Q: What does r²SCAN + spin-orbit coupling give for C10H4Cl2N2S in P-1, triclinic?
A: The r²SCAN bandgap including SOC is 1.61 eV.

Q: What does r²SCAN give for Cs2RbFe(CN)6 in P21/c, monoclinic?
A: The depth of the opposite-spin VBM below the overall VBM is 0.60 eV and the spin splitting between the conduction band edges is 3.21 eV.

Q: What does r²SCAN give for MgCuGa2 in Cmcm, orthorhombic?
A: The shear modulus μ is 45.5 GPa, the E is 116 GPa, the Poisson's ratio ν is 0.27, the calculated density is 5.93 g cm⁻³, the modulus of hydrostatic compression is 84.7 GPa and the A^U is 0.70.

Task: estimate the r²SCAN+U result for Rb2Li2CoO4 in P-1.
Answer: minimum Co–O interatomic distance 1.76 Å, minimum Li–O interatomic distance 1.88 Å and minimum Rb–O interatomic distance 2.79 Å

Task: estimate the r²SCAN result for NaTiF5 in C2/c.
Answer: energy separation ΔE to the next valence band 0.00 eV

Task: estimate the r²SCAN result for Mg3AgAu in Pm-3m, cubic.
Answer: small-sphere absorption in water over the 400–700 nm range 18 μm²/μm³ and small-sphere absorption in water over the 700–1350 nm range 2.2 μm²/μm³

Q: What does r²SCAN+rVV10 give for NaCeTeS in R3m, rhombohedral?
A: The minimum Ce–S interatomic distance is 2.88 Å, the minimum Na–S interatomic distance is 3.06 Å and the minimum Na–Te interatomic distance is 3.15 Å.

Task: estimate the r²SCAN result for Ni4Cu in I4/m, tetragonal.
Answer: Im ε_inter at ħω = 3 eV 9.7 and Im ε_inter at ħω = 5 eV 3.9

Task: estimate the r²SCAN result for SrPdAuSn2 in P4/nmm.
Answer: magnitude of e²qQ/h at the Pd site 11.7 MHz and frequency of the uppermost Pd NQR line 3.51 MHz

Q: What does r²SCAN give for Ca2NAt in P63/mmc?
A: The enthalpy of formation is -1.2 eV atom⁻¹.

Task: estimate the r²SCAN result for Ba2MgTaO6 in Fm-3m.
Answer: shear modulus μ 67.6 GPa, E 172 GPa, Poisson's ratio ν 0.27, calculated density 6.94 g cm⁻³, modulus of hydrostatic compression 127 GPa and A^U 0.06

Q: What does HSE06 give for bismuth pentafluoride (BiF5) in C2/c, monoclinic?
A: The computed bandgap is 4.2 eV.

Task: estimate the r²SCAN result for Zr4Co2In3Sn2 in P2/m, monoclinic.
Answer: Zr 4d contribution to N(EF) in states per eV per Zr atom 0.62, Co 3d contribution to N(EF) in states per eV per Co atom 0.41, In 5s contribution to N(EF) in states per eV per In atom 0.056, In 5p contribution to N(EF) in states per eV per In atom 0.22, Sn 5s contribution to N(EF) in states per eV per Sn atom 0.060 and Sn 5p contribution to N(EF) in states per eV per Sn atom 0.22

Task: estimate the r²SCAN result for Fe6Co2N in I4/mmm, tetragonal.
Answer: ⟨V_Bader⟩(Fe) 11.1 Å³, ⟨V_Bader⟩(Co) 13.0 Å³ and ⟨V_Bader⟩(N) 8.5 Å³

Q: What does r²SCAN give for ZrTi2Ta in P4/mmm, tetragonal?
A: The CIELAB lightness L* is 74, the colour parameter a* is 3, the yellowness (b*) is 1 and the CIELAB chroma is 3.

Q: What does r²SCAN give for CsH2F3 in P212121, orthorhombic?
A: The energy above the convex hull is 0.0 meV/atom, the cohesive energy is 3.54 eV atom⁻¹ and the calculated density is 3.35 g cm⁻³.